Computed values

Interstitial Pd in tetragonal PbTiO3 (space group P4mm) was studied in DD-RSH-CAM (remark: a lower state may be missing; less sure for a partly filled d or f shell; this method missed its lab check), where its trap level Et − Ev (1+/2+) equals 2.29 eV, its trap depth Ec − Et (1+/2+) equals 1.57 eV, its trap level Et − Ev (0/1+) equals 2.67 eV and its trap depth Ec − Et (0/1+) equals 1.19 eV.
The etch step CF4(g) → CF3 (on 1 O and 1 Ti) + F (on 1 Ti), with the surface's Ti-O parted (CF4 breaking its C-F bond) on bare anatase TiO₂(001) (cell area 1.28 nm²) was studied in r²SCAN+rVV10 (remark: the surface is metastable, as it has a lower form), where its ZPE correction to the adsorption energy before reaction equals 0.02 eV and its ZPE(product) − ZPE(separated reactants) equals 0.03 eV.
A Zn atom (bonded to 4 O; 2.63 Å from the defect) at an O vacancy (charge 0; the missing O was bonded to 1 In, 1 Ga and 1 Zn; nearest metals In at 1.8 Å, Ga at 2.5 Å, Zn at 2.6 Å, Zn at 2.7 Å and In at 3.3 Å) in amorphous In-Ga-Zn-O (In:Ga:Zn = 3:2:1) was studied in LAK on r²SCAN geometries (remark: such values missed their lab check; a learned potential made the glass; it may ionize in a larger cell), where its C_Q(⁶⁷Zn) equals -20.6 MHz.
Within RPBE on r²SCAN geometries, interstitial Cr in Ta5N6 (space group P63/mcm) (remark: not checked against measurements) is found to have a heat of solution of Cr from bulk chromium of 2.25 eV.
Within rev-vdW-DF2//r²SCAN+rVV10, EtSH adsorbed on α-cristobalite SiO2(101) with 4.9 NH2 per nm² (molecular adsorption, coverage 0.61 nm⁻²) (remark: not checked against measurements; the surface is metastable, as it has a lower form) is found to have an E_ads (negative for stable adsorption) of -0.47 eV.
Within RPBE//rev-vdW-DF2, SiHCl2 adsorbed on Ru/Si-terminated CsCl-type RuSi(110) precovered with 16.5 Ru per nm² (A = 0.97 nm²) (remark: the same calculation in rev-vdW-DF2 missed its lab check on clean surfaces; the surface itself rearranges; the program warned about an electronic state; an adsorbed state may be short-lived) is found to have an E_f [HCl(g)/SiH₄(g)/H₂(g) reference] of -2.55 eV and a coverage-induced change in adsorption energy from the clean surface (positive if weaker) of -0.39 eV.
tetragonal (P42/nmc) HfO2 with Mg on 3.12% of the cation sites, compensating vacancies on 1.56% of the O sites and uncompensated vacancies on 1.56% of the O sites (stress-free, one quasi-random Hf31MgO62 cell) was studied in r²SCAN+rVV10 (remark: not checked against measurements; the tetragonal cell is distorted, and is tetragonal only on average), where its pseudocubic lattice parameter, shortest axis equals 5.048 Å, its intermediate pseudocubic lattice parameter equals 5.048 Å and its longest cell edge in the pseudocubic setting equals 5.158 Å.
the H-elimination step cyclo[CH(CH₃)CH₂CH₂CH₂CH₂]* → cyclo[C(CH₃)CH₂CH₂CH₂CH₂]* + H* on a HfN(100) slab with Hf/N termination was studied in rev-vdW-DF2 (remark: this method missed its lab check), where its barrier height from the adsorbed reactant to the transition state equals 1.49 eV and its apparent activation energy relative to the gas-phase reactant equals 0.92 eV.